Computed values

At the r²SCAN, with a core hole level, TbNi2Si6 (space group Cmcm) (element: Ni) shows an average Ni 2p3/2 core-electron binding energy (CEBE) in the core-hole approach of 854.42 eV and a range of Ni 2p3/2 core-level binding energies across sites of 0.26 eV.
According to r²SCAN, with a core hole, NiLi₂P (space group P6₃/mmc) (element: Ni) has an average Ni 2p3/2 core-electron binding energy (CEBE) in the core-hole approach of 852.05 eV and a range of Ni 2p3/2 core-level binding energies across sites of 0.00 eV.